Computed values

compound & symmetry & system & method & result \\
\hline
Al2Ge & No. 63 & - & r2SCAN meta-GGA & ρ 3.73 g/cm³; signed distance to the hull of all other phases (positive above) 30 meV/atom; cohesive energy Ec 3.66 eV/atom; DOS at the Fermi level 0.28 per eV per atom \\
Zr3Co2Pd2In2Sb & I-4m2 & (100) surface & r2SCAN+rVV10 & workfunction 4.22 eV \\
Zn2MnSnO6 & No. 17 & - & r2SCAN+U+rVV10 & cell volume per atom 11.2 A^3/atom \\
Ac2MgAgSbAs2 & No. 160 & - & r2SCAN+rVV10 & ρ 7.04 g/cm³; signed distance to the hull of all other phases (positive above) 24 meV/atom; cohesive energy Ec 4.22 eV/atom \\